DFT results

formula	system	theory	remark	mean ICOHP per F–Sr bond, added F with 2 Sr neighbours [eV]	mean BO(F–Sr) by ICOBI, added F bonded to 2 Sr
SrO-ended tetragonal SrTiO3(001) after HF adsorption at 7.4 per nm² on the bare surface	surface unit cell of 1.21 nm²	r²SCAN+rVV10	a rebuilt layer, which a real surface needn't reach; from a provisional projection	-1.00	0.11